DFT results

Task: estimate the RPBE//rev-vdW-DF2 result for CoH(PF<sub>3</sub>)<sub>4</sub>* → Co(PF<sub>3</sub>)<sub>4</sub>* + H* on Si-terminated CoSi<sub>2</sub>(111) with 16.1 Si/nm² preadsorbed (supercell area of 1.49 nm²) (remark: no saddle, and the path may rise further; the reactant is unbound in this method, so this means little).
Answer: barrier along the proposed path, relative to the adsorbed reactant 0.56 eV

Q: What does RPBE give for C at the Ru(0001)/TiN(001) coincidence interface (1 solute per 1.01 nm², 16:11 surface unit cell match, twist angle 4.3°, TiN strain 3.1% and -0.2%) (remark: not checked against measurements; an idealized interface, with no sites tried inside the TiN)?
A: The segregation energy from interstitial solution in bulk ruthenium to the energetically most favourable site (negative if bound) is -1.00 eV.

Q: What does r2SCAN ΔSCF on r2SCAN+rVV10 geometries give for a C atom (in C5H13OSi; bonded to 3 H and C; one of 2 alike) of the adsorbed product of the step O-SiMe2(NMe2)* + iPrOH → O-SiMe2(OiPr)* + HNMe2 (earlier: SiMe2(NMe2)2 binds at O-H and loses NMe2 as HNMe2) on silanol-terminated SiO<sub>2</sub> (α-cristobalite, (101) face) with 4.9 single ≡Si–OH sites per nm² (surface coverage 0.61 nm⁻²) (remark: not checked against measurements; the product may have lower forms)?
A: The C 1s chemical shift with respect to C bonded to 3 H and C in isopropyl alcohol vapor, averaged over 2 atoms is -0.12 eV, the initial-state part of the C 1s shift (relative to C bonded to 3 H and C in gaseous iPrOH, a mean over 2 such atoms) is 0.74 eV and the final-state (screening) part of the C 1s shift (relative to C bonded to 3 H and C in gaseous iPrOH, a mean over 2 such atoms) is -0.86 eV.

Q: What does r2SCAN on HSE06 geometries give for C on Ge's site next to N on Ge's site in diamond-cubic Ge [Fd-3m] (at the measured lattice, charge 0, spin 1/2, about C3v symmetry, nucleus: Ge with 4 Ge at 2.44 to 2.47 Å, 3.54 Å from the atom with the most spin, mean of 3 alike) (remark: the isotropic part lacks core polarization)?
A: The isotropic ⁷³Ge hyperfine constant is -14.2 MHz and the anisotropic ⁷³Ge hyperfine coupling constant b (A∥ = a + 2b) is -2.75 MHz.

Q: What does r2SCAN+rVV10 give for the band of the Si-N stretch of NH2 bonded to Si (mixed with the motion of the slab's own bonds; the lower in wavenumber of 2 such; one mode per cell) at the reacting site after the step Ru(chd)(CO)3 → Ru(chd)(CO)2* + CO (chd = 1,3-cyclohexadiene) on NH<sub>2</sub>/NH-terminated β-Si<sub>3</sub>N<sub>4</sub>(0001) (6.0 NH<sub>2</sub> nm⁻², 6.0 NH nm⁻²) (1.5 nm² surface cell) (remark: not checked against measurements; the product may have lower forms)?
A: The out-of-plane IR intensity per cell is 18 km/mol.

Q: What does HSE06 give for Ge on Si's site near the interface of pseudomorphic Si0.5Ge0.5 on Si(001) (depth 0.7 Å in Si (interface 1), 1 Ge + 3 Si coordination) (remark: one site in one model)?
A: The total spin magnetisation in charge state 0 is 0.00 μ_B, the minimum bond length at the Ge atom (Ge–Si bond), charge state 0 is 2.381 Å and the intrinsic atomic orbital charge, Ge atom, q = 0 is -0.07 e.

Task: estimate the optB88-vdW//rev-vdW-DF2 result for the dissociation of adsorbed H<sub>2</sub>O into adsorbed OH and H on Ir(111) with 1.9 preadsorbed Cp ligands per nm² (supercell area of 1.61 nm²) (remark: the same calculation in rev-vdW-DF2 missed its lab check on clean surfaces' barriers; the layer has a lower arrangement that the search missed; counts from the reactant's rearranged layer; the top may be too high, as its layer is in a higher form than the reactant's).
Answer: activation energy of the reverse reaction from the separately adsorbed products 0.79 eV and apparent activation energy relative to the gas-phase reactant 0.35 eV

Task: estimate the r2SCAN result for Cl diffusion along the coincidence interface of Cu(111) with C-terminated 3C-SiC(-1-1-1) (13:9 lattice match, 13.9° rotation, strains of -1.4% and -1.4% in SiC) (remark: this method missed its lab check; an idealized interface).
Answer: activation energy Q for diffusion parallel to [-101], incl. any defect formation 1.75 eV, activation energy Q for diffusion parallel to [1-21], incl. any defect formation 1.75 eV, activation energy in the easiest direction minus the bulk value 0.31 eV and minimum Q<sub>gb</sub> plus segregation energy, relative to lattice diffusion -0.66 eV

Task: estimate the TASK result for interstitial O near the interface of amorphous Hf0.5Zr0.5O2 on amorphous SiO2 (4.0 Å into the amorphous Hf0.5Zr0.5O2 from interface 1, bonded to 3 Hf + 1 O at charge +2, bonded to 1 Hf + 1 Si at charge -2) (remark: one site in one model; the glass itself may hold the carrier; includes a wider rearrangement of the stack; the defect moves or rebonds away from this site; not converged with the cell's size; its depth differs with its charge; the same calculation in HSE06 missed its lab check).
Answer: thermodynamic transition level ε(0/-2) relative to the valence band maximum of amorphous Hf<sub>0.5</sub>Zr<sub>0.5</sub>O<sub>2</sub> 0.66 eV

Task: estimate the r2SCAN on HSE06 geometries result for a chromium-on-titanium substitution (Cr<sub>Ti</sub>) in rutile TiO<sub>2</sub> [P4<sub>2</sub>/mnm] (charge 0, spin 1, about C2 symmetry, nucleus: Ti with 6 O at 1.92 to 2.05 Å, 3.52 Å from the atom with the most spin, mean of 4 alike).
Answer: spin density integrated over the atom's Voronoi cell 0.012 electrons

Task: estimate the r2SCAN+rVV10 on rev-vdW-DF2 geometries result for an ordered monolayer of the alkyne C6H10 (R-C≡CH → RCC* + ½ H2, R = butyl) on clean Ta(110) (remark: this kind of calculation missed its lab check).
Answer: molecular areal density of lowest energy per molecule (candidates 3.72, 4.35 and 5.21) 4.35 molecules/nm²

Task: estimate the LAK on r2SCAN geometries result for a Zn atom (bonded to 4 O and 1 H; to 5 O without the defect; 1.69 Å from the defect) at interstitial H (charge -1; as H on metal; nearest metals Zn at 1.7 Å, Zn at 1.7 Å, Zn at 2.5 Å, Zn at 2.7 Å and In at 3.0 Å) in amorphous InGaZnO_x (In/Ga/Zn molar ratio 2/1/3) (remark: such values missed their lab check; a learned potential made the glass; usually not the lowest form at this charge; includes a lasting rearrangement of the glass).
Answer: nuclear quadrupole coupling constant C_Q of ⁶⁷Zn -10.8 MHz